crystal; system; theory; remark; Bader charge of Ru (ground state) [e]; Bader charge of Ru (with the core hole, counting its charge) [e]
Ru(0001)-p(2×2)-O (θ = 1/4, hcp sites); "surface Ru atom (bonded to 9 Ru, and to N of the adsorbate; 1.2 Å below the adsorbate-free surface's top heavy atom) beside intact adsorbed N2O, 0.99 nm⁻² coverage"; r2SCAN on r2SCAN+rVV10 geometries; at best metastable, as a reacted form is lower; 0.14; -0.15